DFT results

* α-PbO₂-type TiO₂ with 2 Sc and 1 Mo both substituting for Ti per 8 formula units, lowest arrangement found, stress-free: r2SCAN+rVV10 (remark: this method missed its lab check; these methods wrongly put other TiO2 phases below rutile; the α-PbO2-type cell's phonons weren't tested) relative phase energy E − E(rutile) -55.9 meV per formula unit
* α-PbO2-type TiO2 with 1 Al for Ti and 1 Sb for Ti in 16 formula units, lowest arrangement found, stress-free: DFT-LDA (remark: the same calculation in r2SCAN+rVV10 missed its lab check; these methods wrongly put other TiO2 phases below rutile; the α-PbO2-type cell's phonons weren't tested) relative phase energy E − E(rutile) -12.2 meV per formula unit
* α-PbO₂-type TiO₂ co-doped with 2 P on Ti sites and 2 N on O sites in 8 formula units, lowest arrangement found, stress-free: r2SCAN+rVV10 (remark: this method missed its lab check; the rutile cell is partly reconstructed; the α-PbO2-type cell is probably only metastable; these methods wrongly put other TiO2 phases below rutile; the α-PbO2-type cell's phonons weren't tested) relative phase energy E − E(rutile) 10.7 meV per formula unit
* defective TiO₂ (structure type α-PbO₂) with 1 O missing and 1 Ti substituted by Ba in 16 f.u., lowest arrangement found, stress-free: HSE06 on r2SCAN+rVV10 geometries (remark: the same calculation in r2SCAN+rVV10 missed its lab check; the rutile cell is partly reconstructed; the rutile cell can't hold a distortion that may lower it; the α-PbO2-type cell is partly reconstructed; these methods wrongly put other TiO2 phases below rutile; the α-PbO2-type cell's phonons weren't tested) relative phase energy E − E(rutile) -35.1 meV per formula unit